Within GGA-PBEsol, tetragonal Cs₂GeCl₂At₂ in I4/mmm, no. 139 is found to have an elastic constant C13 of 4.84 GPa, an elastic constant C33 of 27.95 GPa, an elastic constant C44 of 1.91 GPa and a Poisson's ratio (Hill average) of 0.326.

tetragonal MoCo₃Si₂ in P4/mmm, no. 123 was studied in GGA-PBEsol, where its elastic constant C13 equals 212.7 GPa, its elastic constant C33 equals 357.4 GPa, its elastic constant C44 equals 150.4 GPa, its largest spin moment on one atom equals 0.468 μB, its Poisson's ratio (Hill average) equals 0.309 and its longitudinal speed of sound in a polycrystal equals 7.036 km/s.

hexagonal CsScTe₂ in P6₃/mmc, no. 194 was studied in r²SCAN, where its elastic constant C13 equals 19.13 GPa, its elastic constant C33 equals 63.46 GPa, its elastic constant C44 equals 20.03 GPa, its Poisson's ratio (Hill average) equals 0.254, its longitudinal speed of sound in a polycrystal equals 3.374 km/s and its transverse speed of sound in a polycrystal equals 1.939 km/s.

Li2SiSeO6 in R3 was studied in r²SCAN, where its elastic constant C13 equals 14.41 GPa, its elastic constant C33 equals 138.0 GPa, its elastic constant C44 equals 22.32 GPa and its Poisson's ratio (Hill average) equals 0.269.

Within GGA-PBEsol, rhombohedral Au₃NbSe₃Te in R3m, no. 160 is found to have an elastic constant C13 of 25.23 GPa, an elastic constant C33 of 48.48 GPa, an elastic constant C44 of 21.72 GPa, a median energy of the optical transitions of 3.306 eV, a Poisson's ratio (Hill average) of 0.275 and a longitudinal speed of sound in a polycrystal of 2.754 km/s.

Within GGA-PBEsol, tetragonal MoCo₂Cu in I4/mmm, no. 139 is found to have an elastic constant C13 of 221.7 GPa, an elastic constant C33 of 359.4 GPa, an elastic constant C44 of 147.6 GPa, a Poisson's ratio (Hill average) of 0.316, a longitudinal speed of sound in a polycrystal of 6.405 km/s and a transverse speed of sound in a polycrystal of 3.324 km/s.

Within GGA-PBEsol, trigonal Li₂VF₆ in P3̄1m, no. 162 is found to have an elastic constant C13 of 42.53 GPa, an elastic constant C33 of 133.3 GPa, an elastic constant C44 of 41.19 GPa, a largest spin moment on one atom of 0.969 μB, a Poisson's ratio (Hill average) of 0.251 and a longitudinal speed of sound in a polycrystal of 5.919 km/s.

Within GGA-PBEsol, tetragonal WCo₄ in I4/m, no. 87 is found to have an elastic constant C13 of 221.9 GPa, an elastic constant C33 of 371.6 GPa, an elastic constant C44 of 181.3 GPa, a largest spin moment on one atom of 0.938 μB, a Poisson's ratio (Hill average) of 0.296 and a longitudinal speed of sound in a polycrystal of 5.879 km/s.

Within HSE06, trigonal Ca₂CN₂H₂ in P3̄m1, no. 164 is found to have an elastic constant C13 of 37.98 GPa, an elastic constant C33 of 131.0 GPa, an elastic constant C44 of 13.56 GPa, a Poisson's ratio (Hill average) of 0.322, a longitudinal speed of sound in a polycrystal of 6.572 km/s and a transverse speed of sound in a polycrystal of 3.367 km/s.

Within rVV10+U, tetragonal Ag₂UO₄ in I4/mmm, no. 139 is found to have an elastic constant C13 of 71.70 GPa, an elastic constant C33 of 162.8 GPa, an elastic constant C44 of 1.94 GPa and a Poisson's ratio (Hill average) of 0.431.

tetragonal Cs₃NbO₄ in I4̄2m, no. 121 was studied in r²SCAN, where its elastic constant C13 equals 25.25 GPa, its elastic constant C33 equals 36.08 GPa, its elastic constant C44 equals 5.54 GPa, its Poisson's ratio (Hill average) equals 0.404, its longitudinal speed of sound in a polycrystal equals 2.954 km/s and its transverse speed of sound in a polycrystal equals 1.185 km/s.

NaTaO2 in P63/mmc was studied in GGA-PBEsol, where its elastic constant C13 equals 58.50 GPa, its elastic constant C33 equals 260.5 GPa, its elastic constant C44 equals 80.79 GPa, its Poisson's ratio (Hill average) equals 0.220, its longitudinal speed of sound in a polycrystal equals 5.926 km/s and its transverse speed of sound in a polycrystal equals 3.549 km/s.

Within r²SCAN, tetragonal AgFe₂SbTe₄ in I4̄2m, no. 121 (remark: not the ground state) is found to have an elastic constant C13 of 21.90 GPa, an elastic constant C33 of 36.27 GPa, an elastic constant C44 of 11.73 GPa, a largest spin moment on one atom of 3.104 μB, a Poisson's ratio (Hill average) of 0.325 and a longitudinal speed of sound in a polycrystal of 2.756 km/s.

Within r²SCAN, hexagonal ZnWN₂ in P6₃/mmc, no. 194 is found to have an elastic constant C13 of 130.9 GPa, an elastic constant C33 of 514.0 GPa, an elastic constant C44 of 65.43 GPa, a Poisson's ratio (Hill average) of 0.309, a longitudinal speed of sound in a polycrystal of 6.252 km/s and a transverse speed of sound in a polycrystal of 3.284 km/s.

trigonal LaHfPO₆ in P312, no. 149 was studied in r²SCAN, where its elastic constant C13 equals 100.2 GPa, its elastic constant C33 equals 201.5 GPa, its elastic constant C44 equals 60.16 GPa, its Poisson's ratio (Hill average) equals 0.324, its longitudinal speed of sound in a polycrystal equals 6.253 km/s and its transverse speed of sound in a polycrystal equals 3.189 km/s.

Within HSE06, Mg5BeSSe5 in R3 is found to have an elastic constant C13 of 36.95 GPa, an elastic constant C33 of 84.17 GPa, an elastic constant C44 of 19.33 GPa, a Poisson's ratio (Hill average) of 0.330, a longitudinal speed of sound in a polycrystal of 5.057 km/s and a transverse speed of sound in a polycrystal of 2.550 km/s.